Computed values

LiTaO3 (space group Cmcm), (010) surface, 7.5 Å film by PBEsol → E_vac − EF 5.36 eV
NbS₂ (space group P6₃/mmc, hexagonal), freestanding sheet, 2L by PBE+D3(BJ) → E_vac − EF 6.11 eV
Zr₂NbC₂N (space group P-3m1, trigonal), (10-10) facet, thickness t = 5.6 Å by r2SCAN+SOC → E_vac − EF 3.79 eV
LaI₂ (space group I4/mmm, tetragonal), freestanding sheet, 1 layer thick by revPBE → E_vac − EF 3.91 eV
fluorite-type PtAl₂, (110) facet, thickness t = 6.3 Å by PBEsol → E_vac − EF 4.63 eV
CoNiSi₄ (space group C2/m, monoclinic), (100) facet, thickness t = 6.2 Å by PBEsol → E_vac − EF 5.06 eV
CoNiSi2, (010) film, about 12 Å thick (on the ordered crystal's own axes) by PW91 → E_vac − EF 3.90 eV
Fe3Si (space group Fm-3m), (110) surface, 3.9 Å film by PBEsol → E_vac − EF 4.85 eV
PtPdGeSi (space group Pmn2₁, orthorhombic), (100) facet, thickness t = 3.6 Å by PW91 → E_vac − EF 4.82 eV
CaPd₂As₂ (space group I4/mmm, tetragonal), (100) facet, thickness t = 4.3 Å by PBEsol → E_vac − EF 4.19 eV
Ti3CN2 (space group I4/mmm), (001) surface, 12.7 Å film by PBE → E_vac − EF 2.95 eV
BiSb₃Se₂Te₄, neutral Sb on the Se site (next to 1 Bi and 5 Sb) in a sheet, 20 atoms per supercell by PBE → E_vac − EF 4.91 eV
CoB (space group Pnma, orthorhombic), (001) facet, thickness t = 7.8 Å by PBE → E_vac − EF 5.09 eV
NbSiAs (space group P4/nmm, tetragonal), (100) facet, thickness t = 8.7 Å by PBEsol → E_vac − EF 4.60 eV
FeB-type HfSi (space group Pnma, orthorhombic), (100) facet, thickness t = 3.4 Å by PBE → E_vac − EF 3.18 eV
Ti₂CN (space group R-3m, rhombohedral), (11-20) facet, thickness t = 7.5 Å by PBEsol → E_vac − EF 3.71 eV